crystal & symmetry & theory & formation energy [eV/atom] \\
\hline
Sr3YPt8 & R3m & r2SCAN meta-GGA & -0.98 \\